## TaW3MoN5 in P3m1, Cl substituting for N (site 1 of 5), 1 in 20
r2SCAN meta-GGA results
ΔE_sub: 5.3 eV

## C6Ge5Si3 in No. 8, P_Ge (site 5 of 5), site fraction 1/20
HSE06 hybrid DFT results
ΔE_sub: 0.5 eV

## LN-type O3SnZn, P_Zn, site fraction 1/8
r2SCAN meta-GGA results
ΔE_sub: 3.5 eV

## AlB2-type B2Ti in No. 191, S_B, site fraction 1/16
GGA-PBEsol results
ΔE_sub: 4.1 eV